Relaxed structures from a DFT study of interstitial H near the interface of amorphous HfO2 on monolayer WSe2

They can include metastable forms and reference structures, such as a clean host or a free molecule. Learned potentials proposed many of the starting structures, and made any amorphous part.

A periodic cell (H9Hf50O104Se32W16, charge -1), relaxed in r2SCAN+rVV10:
211
Lattice="13.1978 0 0 0 11.4296 0 0 0 20.1295" pbc="T T T"
Se 8.624 0.587 1.531
Se 6.939 3.439 1.509
Se 10.287 3.442 1.533
Se 5.245 6.303 1.536
Se 8.605 6.338 1.514
Se 11.911 6.309 1.55
Se 1.969 0.58 1.606
Se 5.272 0.616 1.576
Se 11.915 0.599 1.588
Se 0.345 3.441 1.57
Se 3.604 3.416 1.582
Se 1.972 6.318 1.577
Se 0.342 9.171 1.58
Se 3.6 9.198 1.595
Se 6.958 9.192 1.552
Se 10.273 9.182 1.56
W 5.296 2.52 3.222
W 8.615 2.501 3.175
W 11.894 2.501 3.245
W 3.61 5.337 3.214
W 0.329 5.351 3.233
W 6.949 5.357 3.157
W 10.249 5.356 3.189
W 5.282 8.228 3.189
W 8.607 8.23 3.201
W 11.896 8.206 3.235
W 6.961 11.096 3.208
W 10.254 11.079 3.233
W 1.974 2.484 3.265
W 1.983 8.216 3.255
W 0.338 11.061 3.277
W 3.637 11.079 3.263
Se 6.989 3.47 4.825
Se 5.291 6.291 4.801
Se 8.583 6.308 4.838
Se 1.991 0.583 4.945
Se 5.324 0.622 4.899
Se 8.6 0.619 4.879
Se 11.88 0.602 4.928
Se 3.636 3.448 4.905
Se 0.324 3.464 4.919
Se 10.224 3.467 4.872
Se 1.973 6.298 4.894
Se 11.87 6.298 4.898
Se 0.332 9.147 4.933
Se 3.659 9.154 4.911
Se 6.944 9.174 4.859
Se 10.239 9.166 4.896
H 5.425 7.214 6.946
O 5.606 3.635 7.299
H 8.425 7.122 7.419
H 2.653 5.512 7.469
H 0.389 0.33 7.563
O 1.023 2.051 7.729
O 3.389 6.11 7.673
O 5.848 6.878 7.744
O 0.088 10.849 7.727
O 10.993 2.521 7.805
O 8.415 7.8 8.105
O 2.81 9.364 8.188
Hf 5.958 2.011 8.338
O 4.231 0.927 8.357
O 7.863 1.374 8.469
O 13.156 4.994 8.478
O 0.959 7.698 8.529
Hf 12.749 3.102 8.597
Hf 5.065 5.033 8.63
O 6.173 10.212 8.871
Hf 2.484 1.909 9.048
O 3.283 3.788 9.007
O 11.888 8.624 8.966
O 10.706 6.289 9.104
Hf 2.866 7.487 9.162
Hf 0.568 9.648 9.159
Hf 4.067 10.408 9.297
Hf 9.995 2.042 9.372
Hf 6.614 8.053 9.36
Hf 10.024 8.147 9.464
Hf 12.768 6.62 9.589
O 8.838 3.767 9.675
O 4.633 8.427 9.726
O 9.82 11.339 9.738
O 2.145 0.012 9.784
O 5.889 3.403 9.789
O 6.415 6.061 9.942
Hf 7.713 11.234 9.88
O 8.278 9.204 10.039
H 6.087 0.988 10.128
O 11.883 1.345 10.124
O 0.958 2.929 10.183
O 3.966 5.887 10.244
O 11.384 3.616 10.326
O 1.621 6.259 10.581
O 2.169 9.082 10.626
Hf 10.041 5.158 10.746
Hf 2.542 4.355 10.949
O 13.075 10.616 10.95
O 3.288 2.199 11.082
Hf 7.424 3.234 11.078
O 9.162 7.022 11.104
O 8.418 1.429 11.196
O 13.122 8.05 11.198
O 10.589 9.092 11.306
Hf 11.177 11.176 11.289
O 11.778 5.989 11.445
O 4.239 10.783 11.372
O 6.461 8.005 11.587
O 7.055 10.563 11.73
Hf 12.757 2.686 11.764
Hf 5.318 6.172 11.776
Hf 1.759 10.988 11.824
O 9.057 4.132 12.228
Hf 1.721 7.764 12.151
Hf 8.51 8.809 12.158
O 6.619 4.695 12.31
Hf 4.449 1.345 12.422
O 1.017 4.241 12.353
O 3.956 4.638 12.366
O 3.831 7.816 12.448
O 6.34 2.088 12.523
O 0.795 1.253 12.642
O 11.255 1.353 12.579
Hf 5.287 9.428 12.589
Hf 11.703 7.68 12.653
O 9.387 10.693 12.951
Hf 7.673 0.555 13.182
O 1.438 9.509 13.181
O 2.993 0.224 13.34
O 11.883 3.735 13.306
O 0.445 7.139 13.615
O 9.789 8.147 13.646
O 5.614 11.342 13.622
O 7.185 9.007 13.77
O 12 9.484 13.763
Hf 7.883 4.231 13.924
O 8.611 2.228 13.968
O 3.697 2.511 13.989
O 5.284 6.333 14.003
Hf 0.1 5.071 14.078
O 8.043 6.237 14.11
O 11.446 6.205 14.136
Hf 10.6 2.429 14.188
Hf 4.242 4.418 14.392
Hf 1.891 1.543 14.456
O 2.655 5.677 14.488
O 4.822 9.038 14.602
O 0.73 3.152 14.823
Hf 10.314 9.982 14.819
O 6.207 3.895 14.992
Hf 6.662 7.541 15.043
O 10.601 0.594 15.084
Hf 0.388 9.348 15.123
O 9.633 4.306 15.164
Hf 9.792 6.515 15.191
Hf 3.532 7.355 15.191
O 7.681 11.428 15.173
O 1.21 11.272 15.441
Hf 5.627 10.763 15.557
O 2.232 8.731 15.784
O 11.504 2.644 16.082
O 13.154 5.179 16.098
O 10.255 8.317 16.066
O 11.995 10.185 16.219
O 7.955 6.92 16.447
O 5.206 7.129 16.362
O 2.303 2.097 16.477
O 4.201 4.061 16.533
O 13.174 7.862 16.636
O 6.628 9.384 16.632
O 6.034 1.183 16.662
O 4.01 11.107 16.809
O 8.094 2.911 16.886
Hf 0.234 3.25 16.875
Hf 11.423 0.608 17.033
Hf 8.236 0.824 17.005
Hf 6.149 3.391 17.002
O 2.963 6.572 16.998
O 9.58 10.691 16.972
Hf 10.095 3.757 17.243
O 10.16 5.871 17.163
Hf 1.92 0.151 17.394
O 0.079 1.208 17.585
Hf 12.419 6.204 17.806
Hf 1.741 8.001 17.798
O 9.954 1.692 17.913
Hf 10.619 9.037 17.909
O 6.461 5.134 17.989
Hf 3.186 3.135 18.075
O 11.907 4.165 18.123
Hf 4.721 6.424 18.152
Hf 8.139 6.417 18.302
O 1.401 9.942 18.292
Hf 5.032 0.533 18.429
O 1.394 3.779 18.371
O 7.274 0.047 18.577
O 5.202 2.611 18.641
Hf 6.957 9.41 18.583
O 8.801 8.422 18.677
O 3.085 1.146 18.797
O 0.825 6.613 18.848
O 11.533 10.71 18.782
O 8.979 4.567 18.934
O 6.414 7.462 18.898
O 11.41 7.569 18.855
O 3.637 8.026 18.916
O 3.587 4.985 19.141
H 12.446 10.581 19.082
H 2.668 5.312 19.23
H 4.115 8.867 19.152
O 5.177 10.11 19.189
H 8.413 3.965 19.435

A periodic cell (H9Hf50O104Se32W16, charge +1), relaxed in r2SCAN+rVV10:
211
Lattice="13.1978 0 0 0 11.4296 0 0 0 20.1295" pbc="T T T"
Se 8.688 0.664 1.536
Se 7.002 3.514 1.521
Se 10.354 3.515 1.537
Se 5.309 6.384 1.546
Se 8.675 6.408 1.515
Se 2.042 0.657 1.623
Se 5.339 0.688 1.596
Se 11.983 0.67 1.586
Se 0.415 3.519 1.581
Se 3.674 3.489 1.6
Se 2.042 6.393 1.598
Se 11.988 6.378 1.565
Se 0.414 9.245 1.589
Se 3.668 9.288 1.607
Se 7.031 9.273 1.55
Se 10.342 9.255 1.559
W 5.365 2.598 3.241
W 8.683 2.578 3.183
W 11.962 2.574 3.248
W 3.684 5.414 3.229
W 7.018 5.437 3.162
W 10.32 5.429 3.193
W 5.353 8.319 3.193
W 8.676 8.305 3.201
W 11.964 8.279 3.24
W 7.035 11.171 3.22
W 10.321 11.153 3.234
W 2.038 2.561 3.278
W 0.396 5.422 3.252
W 2.057 8.3 3.267
W 0.404 11.136 3.283
W 3.706 11.159 3.288
Se 7.062 3.556 4.835
Se 5.368 6.393 4.809
Se 8.657 6.383 4.835
Se 5.406 0.706 4.928
Se 8.676 0.696 4.886
Se 11.944 0.676 4.927
Se 0.385 3.534 4.932
Se 3.696 3.525 4.912
Se 10.294 3.543 4.877
Se 2.042 6.379 4.901
Se 11.934 6.374 4.908
Se 0.397 9.222 4.937
Se 3.733 9.233 4.925
Se 7.018 9.249 4.865
Se 10.307 9.241 4.899
Se 2.05 0.66 4.958
H 3.085 5.905 6.919
H 5.951 6.787 6.958
O 5.541 3.474 7.25
H 8.539 7.142 7.278
H 0.311 0.318 7.484
O 0.908 2.069 7.747
O 3.572 6.062 7.743
O 0.134 10.825 7.725
O 10.975 2.511 7.809
O 6.244 6.415 7.806
O 8.456 7.81 7.974
Hf 5.966 1.735 8.081
O 2.856 9.357 8.207
O 4.018 0.981 8.321
O 7.954 1.376 8.47
O 13.127 5.048 8.485
Hf 12.674 3.187 8.607
Hf 5.157 4.846 8.626
O 1.063 7.652 8.562
O 11.965 8.63 8.923
O 6.042 11.133 8.919
O 10.697 6.392 9.025
Hf 2.284 1.754 9.082
Hf 0.653 9.626 9.133
O 3.369 3.643 9.183
Hf 2.993 7.507 9.153
Hf 9.94 2.014 9.345
Hf 10.04 8.267 9.316
Hf 4.108 10.458 9.291
O 5.035 8.52 9.373
Hf 6.889 7.537 9.471
O 8.786 3.739 9.598
Hf 12.739 6.682 9.569
O 5.816 2.949 9.696
H 4.022 3.125 9.729
O 9.876 11.221 9.705
O 2.068 11.34 9.803
O 8.145 9.213 9.878
Hf 7.814 11.231 9.886
O 6.54 5.553 10.104
O 0.87 2.932 10.209
O 4.092 5.957 10.178
O 11.779 1.333 10.257
O 11.317 3.641 10.31
Hf 9.927 5.188 10.596
O 1.658 6.22 10.618
O 2.253 9.011 10.636
O 8.82 7.037 10.714
Hf 7.338 3.285 11.018
O 13.054 10.557 10.952
O 8.398 1.44 11.097
O 3.199 2.082 11.088
Hf 2.33 4.357 11.055
O 13.14 8.002 11.205
O 10.512 8.985 11.229
Hf 11.163 11.102 11.342
O 11.58 6.061 11.399
O 4.254 10.752 11.355
O 6.419 7.833 11.585
O 7.045 10.499 11.681
Hf 12.631 2.624 11.807
Hf 5.242 6.063 11.868
Hf 1.702 10.951 11.869
O 8.872 4.326 12.111
Hf 8.456 8.745 12.084
Hf 1.725 7.716 12.162
O 6.276 1.888 12.275
O 0.885 4.22 12.401
O 3.759 4.667 12.387
O 3.842 7.777 12.393
Hf 4.377 1.274 12.45
O 6.359 4.449 12.454
O 0.766 1.234 12.642
Hf 5.279 9.353 12.591
O 11.251 1.241 12.722
Hf 11.7 7.65 12.672
O 9.36 10.656 12.877
Hf 7.63 0.505 13.137
O 1.377 9.463 13.192
O 11.78 3.697 13.328
O 2.938 0.152 13.381
O 9.738 8.04 13.51
O 0.426 7.075 13.614
O 5.588 11.286 13.617
O 7.142 8.939 13.71
O 11.911 9.507 13.702
O 8.541 2.243 13.785
Hf 7.834 4.222 13.922
O 3.661 2.478 13.981
O 5.215 6.287 14.044
O 7.967 6.22 14.085
Hf 10.519 2.402 14.249
Hf 0.015 5.042 14.158
O 11.426 6.18 14.156
Hf 4.243 4.363 14.443
Hf 1.852 1.521 14.484
O 2.641 5.613 14.579
O 4.777 8.98 14.606
O 0.666 3.115 14.847
Hf 10.216 10.022 14.801
O 6.209 3.86 15.042
O 9.589 4.253 15.128
Hf 6.619 7.522 15.078
Hf 0.313 9.376 15.111
O 7.69 11.342 15.111
Hf 9.735 6.483 15.163
O 10.246 0.641 15.267
Hf 3.476 7.288 15.282
O 1.186 11.234 15.456
Hf 5.604 10.72 15.561
O 2.066 8.607 15.807
O 10.158 8.331 15.95
O 11.482 2.6 16.102
O 11.907 10.281 16.074
O 13.134 5.18 16.164
O 7.932 6.839 16.433
O 5.18 7.085 16.406
O 2.275 2.071 16.483
O 4.199 3.986 16.527
O 6.046 1.125 16.628
O 6.649 9.335 16.589
O 12.909 7.994 16.816
O 3.991 11.059 16.808
Hf 8.278 0.773 16.94
O 8.109 2.858 16.853
Hf 0.221 3.211 16.916
Hf 11.381 0.579 17.134
Hf 6.176 3.388 17.054
O 10.18 5.826 17.099
O 2.936 6.57 17.092
O 9.581 10.599 17.124
Hf 10.073 3.72 17.266
Hf 1.928 0.138 17.42
O 0.064 1.185 17.607
Hf 10.772 8.916 17.808
Hf 12.363 6.124 17.912
Hf 1.679 8.002 17.86
O 9.938 1.676 17.986
O 6.44 5.129 18.029
Hf 3.197 3.112 18.092
O 11.883 4.095 18.172
Hf 4.73 6.466 18.237
Hf 8.158 6.422 18.318
O 1.368 9.946 18.328
Hf 5.066 0.497 18.418
O 1.404 3.769 18.377
O 7.291 0.05 18.537
Hf 7.063 9.422 18.548
O 5.219 2.575 18.645
O 8.855 8.371 18.594
O 11.676 10.568 18.727
O 3.102 1.124 18.792
O 8.982 4.56 18.927
O 0.787 6.609 18.898
O 11.263 7.415 18.931
O 6.451 7.486 18.903
O 3.602 8.078 18.935
H 12.608 10.457 18.988
O 3.619 4.962 19.148
H 2.698 5.281 19.25
H 4.106 8.912 19.155
O 5.244 10.083 19.157
H 8.45 3.976 19.485

A periodic cell (H9Hf50O104Se32W16, charge +1), relaxed in r2SCAN+rVV10:
211
Lattice="13.1978 0 0 0 11.4296 0 0 0 20.1295" pbc="T T T"
Se 8.672 0.667 1.537
Se 6.985 3.517 1.522
Se 10.335 3.517 1.536
Se 5.294 6.386 1.546
Se 8.657 6.408 1.516
Se 2.027 0.657 1.617
Se 5.325 0.69 1.595
Se 11.966 0.672 1.582
Se 0.398 3.52 1.572
Se 3.659 3.491 1.597
Se 2.029 6.396 1.59
Se 11.968 6.382 1.559
Se 0.397 9.246 1.585
Se 3.654 9.288 1.606
Se 7.016 9.273 1.552
Se 10.324 9.257 1.558
W 5.349 2.6 3.24
W 8.664 2.581 3.185
W 11.945 2.576 3.242
W 0.379 5.426 3.24
W 3.667 5.417 3.227
W 6.999 5.439 3.164
W 10.304 5.431 3.191
W 5.337 8.318 3.195
W 8.661 8.306 3.201
W 11.947 8.281 3.237
W 7.019 11.173 3.219
W 10.305 11.155 3.232
W 2.021 2.562 3.271
W 2.039 8.3 3.263
W 0.388 11.138 3.278
W 3.69 11.16 3.285
Se 7.042 3.557 4.839
Se 5.349 6.393 4.813
Se 8.641 6.383 4.835
Se 5.391 0.706 4.925
Se 8.66 0.698 4.885
Se 11.929 0.68 4.923
Se 0.369 3.54 4.922
Se 3.676 3.528 4.907
Se 10.28 3.545 4.875
Se 2.021 6.377 4.894
Se 11.921 6.375 4.902
Se 0.381 9.226 4.933
Se 3.714 9.233 4.923
Se 7.002 9.25 4.865
Se 10.292 9.243 4.898
Se 2.034 0.663 4.952
H 5.809 6.728 7.016
H 2.833 5.814 7.096
O 5.476 3.461 7.26
H 8.481 7.055 7.295
H 0.31 0.4 7.486
O 0.893 2.118 7.698
O 3.517 6.145 7.698
O 0.124 10.905 7.72
O 10.968 2.548 7.809
O 6.112 6.361 7.862
Hf 5.954 1.726 8.049
O 8.392 7.735 7.978
O 4.011 0.98 8.231
O 2.791 9.443 8.22
O 7.946 1.373 8.45
O 13.122 5.06 8.535
O 1.029 7.712 8.536
Hf 12.665 3.194 8.626
Hf 4.982 4.757 8.675
O 11.928 8.674 8.908
Hf 2.346 1.912 8.961
O 10.679 6.414 9.018
O 6.008 11.167 8.955
O 3.157 3.799 9.09
Hf 2.975 7.563 9.12
Hf 0.629 9.682 9.101
Hf 9.91 2.024 9.325
Hf 9.997 8.281 9.291
O 4.978 8.543 9.348
Hf 4.061 10.52 9.309
Hf 6.823 7.497 9.46
O 8.764 3.752 9.586
Hf 12.719 6.732 9.563
O 5.754 2.896 9.713
O 9.855 11.219 9.687
O 8.093 9.205 9.837
O 2.125 0.066 9.858
Hf 7.793 11.23 9.881
O 6.46 5.49 10.138
O 11.746 1.356 10.241
O 0.91 2.894 10.22
O 4.03 6.022 10.199
O 11.314 3.665 10.317
H 4.355 2.513 10.516
Hf 9.916 5.2 10.585
O 1.617 6.309 10.577
O 2.215 9.092 10.641
O 8.777 7.032 10.701
Hf 2.328 4.464 10.93
O 13.026 10.59 10.924
O 3.547 2.16 10.984
Hf 7.31 3.31 11.003
O 8.392 1.454 11.077
O 13.104 8.038 11.207
O 10.472 8.987 11.208
Hf 11.132 11.123 11.325
O 11.551 6.086 11.392
O 4.312 10.744 11.38
O 6.382 7.822 11.568
O 7.076 10.493 11.696
Hf 12.643 2.655 11.793
Hf 1.649 10.954 11.842
Hf 5.212 6.045 11.872
O 8.838 4.334 12.095
Hf 8.443 8.731 12.062
Hf 1.701 7.755 12.153
O 6.303 1.88 12.308
O 0.863 4.273 12.332
O 3.716 4.678 12.355
O 3.808 7.793 12.419
O 6.318 4.422 12.484
Hf 4.456 1.17 12.557
O 0.806 1.28 12.608
Hf 5.276 9.317 12.6
O 11.284 1.244 12.721
Hf 11.68 7.659 12.673
O 9.385 10.667 12.875
Hf 7.678 0.496 13.146
O 1.337 9.48 13.193
O 11.786 3.709 13.325
O 2.912 0.139 13.352
O 9.721 8.031 13.498
O 0.432 7.083 13.608
O 7.138 8.906 13.701
O 11.896 9.502 13.713
O 5.624 11.258 13.651
O 8.575 2.232 13.785
Hf 7.841 4.202 13.918
O 3.674 2.45 13.966
O 5.208 6.281 14.04
Hf 0.034 5.046 14.127
O 7.967 6.198 14.088
O 11.435 6.185 14.153
Hf 10.549 2.398 14.251
Hf 4.254 4.348 14.408
Hf 1.849 1.52 14.476
O 2.65 5.579 14.588
O 4.785 8.967 14.623
O 0.673 3.113 14.819
Hf 10.206 10.026 14.812
O 6.219 3.846 15.04
O 9.599 4.244 15.124
Hf 6.627 7.498 15.081
Hf 0.308 9.369 15.108
O 7.735 11.307 15.116
Hf 9.741 6.473 15.158
O 10.271 0.639 15.273
Hf 3.476 7.265 15.278
O 1.186 11.233 15.449
Hf 5.63 10.68 15.595
O 2.064 8.59 15.794
O 10.154 8.325 15.946
O 11.499 2.598 16.104
O 13.148 5.176 16.148
O 11.909 10.271 16.083
O 7.942 6.819 16.434
O 5.184 7.066 16.404
O 2.281 2.067 16.466
O 4.211 3.967 16.503
O 6.069 1.1 16.625
O 6.675 9.307 16.61
O 12.905 7.99 16.814
O 4.006 11.043 16.809
Hf 8.295 0.765 16.949
O 8.12 2.85 16.851
Hf 0.233 3.217 16.9
Hf 11.398 0.574 17.141
Hf 6.188 3.387 17.05
O 10.196 5.818 17.091
O 2.941 6.562 17.093
O 9.597 10.595 17.132
Hf 10.085 3.716 17.261
Hf 1.931 0.135 17.413
O 0.079 1.185 17.606
Hf 10.792 8.908 17.8
Hf 12.372 6.116 17.901
Hf 1.685 7.996 17.852
O 9.952 1.672 17.988
O 6.445 5.123 18.029
Hf 3.21 3.109 18.074
O 11.897 4.09 18.165
Hf 4.738 6.463 18.239
Hf 8.167 6.417 18.322
O 1.375 9.942 18.316
Hf 5.075 0.491 18.42
O 1.419 3.769 18.36
O 7.305 0.043 18.545
O 5.228 2.568 18.634
O 8.867 8.361 18.595
Hf 7.08 9.415 18.576
O 11.69 10.56 18.732
O 3.111 1.121 18.778
O 8.994 4.556 18.922
O 0.794 6.605 18.89
O 11.272 7.404 18.925
O 6.461 7.479 18.91
O 3.607 8.077 18.928
H 12.62 10.447 18.997
O 3.632 4.952 19.139
H 2.711 5.268 19.243
H 4.108 8.911 19.154
O 5.252 10.079 19.159
H 8.469 3.971 19.486

A periodic cell (H9Hf50O104Se32W16, charge +1), relaxed in r2SCAN+rVV10:
211
Lattice="13.1978 0 0 0 11.4296 0 0 0 20.1295" pbc="T T T"
Se 8.703 0.621 1.53
Se 7.019 3.469 1.53
Se 10.363 3.467 1.54
Se 8.686 6.357 1.522
Se 7.045 9.219 1.55
Se 2.064 0.607 1.628
Se 5.363 0.647 1.586
Se 11.992 0.622 1.57
Se 0.43 3.476 1.567
Se 3.696 3.455 1.589
Se 2.066 6.344 1.595
Se 5.33 6.331 1.551
Se 12.002 6.319 1.571
Se 0.428 9.185 1.572
Se 3.693 9.225 1.597
Se 10.352 9.204 1.553
W 8.695 2.528 3.191
W 11.98 2.527 3.24
W 5.377 2.551 3.24
W 0.417 5.376 3.247
W 3.702 5.368 3.236
W 7.033 5.387 3.174
W 10.332 5.378 3.199
W 11.976 8.227 3.231
W 5.371 8.263 3.196
W 8.691 8.254 3.201
W 7.054 11.122 3.211
W 10.332 11.103 3.225
W 2.057 2.539 3.266
W 2.074 8.248 3.26
W 0.399 11.07 3.261
W 3.75 11.09 3.273
Se 5.383 6.343 4.82
Se 8.673 6.336 4.844
Se 2.071 0.601 4.896
Se 8.691 0.642 4.883
Se 11.954 0.626 4.911
Se 5.431 0.652 4.911
Se 0.402 3.494 4.921
Se 3.714 3.483 4.916
Se 7.067 3.503 4.85
Se 10.314 3.489 4.882
Se 2.056 6.333 4.902
Se 11.952 6.325 4.905
Se 0.408 9.164 4.924
Se 3.755 9.172 4.921
Se 7.036 9.202 4.864
Se 10.322 9.191 4.893
H 5.877 6.579 6.986
O 5.453 3.404 7.285
H 2.735 5.506 7.318
H 8.384 6.991 7.373
O 1.001 2.133 7.649
H 12.493 11.277 7.638
Hf 1.972 0.504 7.736
O 3.49 6.007 7.657
O 0.152 10.849 7.767
O 11.092 2.379 7.878
O 6.136 6.261 7.864
O 3.976 0.764 8
O 8.291 7.709 8.015
O 2.605 9.694 8.036
Hf 5.926 1.682 8.102
O 7.938 1.309 8.426
O 13.072 5.031 8.428
O 1.028 7.644 8.513
Hf 12.794 3.134 8.659
Hf 4.99 4.665 8.755
O 11.863 8.64 8.848
O 10.59 6.398 8.947
Hf 3.037 7.567 8.95
O 4.965 8.696 8.986
O 5.946 11.279 9.2
Hf 9.908 8.271 9.304
Hf 0.575 9.494 9.305
Hf 4.075 10.491 9.343
Hf 9.954 2.028 9.395
O 3.278 3.936 9.352
Hf 12.624 6.668 9.443
Hf 6.665 7.481 9.45
O 8.751 3.745 9.575
O 2.049 0.049 9.716
O 5.773 2.807 9.739
O 8.035 9.215 9.835
O 9.893 11.212 9.754
Hf 7.825 11.264 9.922
O 4.442 6.51 10.036
H 3.281 2.122 10.24
O 6.525 5.367 10.219
O 0.721 3.01 10.323
O 11.241 3.674 10.338
O 11.719 1.358 10.375
O 2.397 9.014 10.434
Hf 9.861 5.201 10.552
O 1.871 6.272 10.556
O 8.779 7.056 10.746
Hf 7.267 3.364 11.012
Hf 2.23 4.309 10.986
O 13.194 8.085 10.995
O 13.078 10.649 10.952
O 8.407 1.481 11.092
O 3.135 2.019 11.198
O 10.472 8.991 11.191
O 11.573 6.156 11.282
O 4.239 10.791 11.399
Hf 11.156 11.118 11.443
O 6.335 7.917 11.527
O 7.084 10.524 11.742
Hf 1.714 11.318 11.753
Hf 12.554 2.757 11.854
Hf 5.228 6.086 11.879
Hf 1.789 7.778 12.011
O 8.827 4.373 12.097
Hf 8.422 8.757 12.075
O 3.735 4.779 12.287
O 6.348 1.939 12.355
Hf 4.488 1.279 12.528
O 0.797 4.339 12.464
O 3.8 7.862 12.492
O 6.294 4.454 12.572
Hf 11.695 7.71 12.591
Hf 5.258 9.386 12.649
O 0.751 1.39 12.698
O 11.264 1.272 12.823
O 9.386 10.693 12.895
O 1.447 9.657 12.961
Hf 7.692 0.539 13.172
O 2.945 0.29 13.375
O 11.743 3.785 13.431
O 0.455 7.197 13.465
O 9.768 8.11 13.511
O 11.92 9.639 13.48
O 7.106 8.913 13.71
O 5.61 11.32 13.655
O 8.568 2.281 13.831
O 3.746 2.579 13.949
Hf 7.869 4.261 13.93
O 5.238 6.373 14.021
O 8.015 6.266 14.101
O 11.459 6.286 14.114
Hf 0.026 5.139 14.198
Hf 10.532 2.428 14.316
Hf 4.337 4.452 14.411
Hf 1.92 1.689 14.493
O 2.687 5.633 14.58
O 4.735 9.052 14.657
Hf 0.46 9.647 14.76
Hf 10.288 10.039 14.802
O 0.69 3.231 14.906
O 6.277 3.954 15.11
Hf 6.636 7.535 15.121
O 7.705 11.323 15.137
O 9.603 4.29 15.17
Hf 9.779 6.509 15.19
Hf 3.426 7.348 15.249
O 10.18 0.661 15.34
O 1.317 11.351 15.39
Hf 5.637 10.739 15.602
O 1.84 8.556 15.714
O 12.051 10.386 15.853
O 10.22 8.354 15.963
O 11.5 2.597 16.141
O 13.074 5.247 16.254
O 5.136 7.068 16.374
O 2.343 2.115 16.48
O 4.238 4.033 16.522
O 7.956 6.845 16.458
O 6.647 9.309 16.603
O 6.069 1.142 16.65
O 4.017 11.069 16.833
O 8.144 2.829 16.899
Hf 8.357 0.748 16.95
Hf 0.203 3.266 16.952
Hf 11.43 0.533 17.137
Hf 6.212 3.406 17.08
O 10.187 5.827 17.135
O 2.871 6.656 17.062
O 9.706 10.558 17.149
O 12.686 7.96 17.176
Hf 10.077 3.71 17.303
Hf 1.964 0.174 17.409
O 0.114 1.192 17.58
Hf 1.546 8.002 17.844
Hf 10.809 8.807 17.885
O 9.994 1.642 18.012
Hf 3.223 3.15 18.083
O 6.445 5.145 18.055
Hf 12.312 6.09 18.123
Hf 4.69 6.497 18.214
O 11.866 4.039 18.254
Hf 8.161 6.421 18.348
O 1.383 9.968 18.295
Hf 5.085 0.523 18.435
O 1.416 3.765 18.407
O 7.333 0.018 18.526
O 8.813 8.373 18.622
Hf 7.035 9.407 18.575
O 11.821 10.468 18.648
O 5.225 2.601 18.667
O 3.117 1.15 18.792
H 12.783 10.337 18.799
O 6.408 7.481 18.912
O 3.549 8.089 18.919
O 8.976 4.546 18.956
O 0.812 6.591 18.998
O 3.59 5.007 19.139
O 11.079 7.281 19.12
H 2.665 5.319 19.235
H 4.03 8.921 19.158
O 5.237 10.117 19.191
H 8.424 3.961 19.493
